Compound; Space group; Case; Method; Remark; Surface energy [J/m²]
FeTi2S2Se2; C2/m; (001) surface, 10.5 Å film; MACE-MPA-0 (machine-learned potential); -; 1.0
ordered Hf₀.₅Ti₀.₅O₂; P2₁/m, no. 11; (010) surface, 5.8 Å thick film; MACE-MPA-0+D3(BJ) (machine-learned potential); doubtful; 0.5
δ′-NbN; P6₃/mmc, no. 194; (101̄0) surface, 7.7 Å thick film; SevenNet-0 (machine-learned potential); -; 1.2
NiAs-type PtSb; -; (101̄0) surface, 7.3 Å thick film; WC; doubtful: it includes the strain energy of another functional's geometry; 0.9
α-GeTe; -; (112̄0) surface, 8.5 Å thick film; DFT-LDA; -; 0.4
HfSiTe₄; Cmc2₁, no. 36; (110) surface, 7.6 Å thick film; LAK; doubtful: it includes the strain energy of another functional's geometry; 0.5
CoPd; P6̄m2, no. 187; (112̄0) surface, 6.6 Å thick film; GGA-PBE; doubtful: it includes the strain energy of another functional's geometry; 1.9
ZnSnAsSb; R3m; (11-20) surface, 10.6 Å film; r²SCAN+SOC; doubtful: it includes the strain energy of another functional's geometry; 0.5
Ni₃Al₂Sb₂; Cm, no. 8; (010) surface, 3.9 Å thick film; r²SCAN; doubtful: it includes the strain energy of another functional's geometry; 1.2
6H-ZnS; -; (101̄0) surface, 4.4 Å thick film; DFT-LDA; doubtful: it includes the strain energy of another functional's geometry; 1.0
rock-salt SrTe; Fm-3m; (110) surface, 14.0 Å film; PET-OMat-S (machine-learned potential); -; 0.6
ordered Zr₀.₅Ti₀.₅O₂; Pmma, no. 51; (100) surface, 5.8 Å thick film; MACE-MPA-0 (machine-learned potential); -; 0.6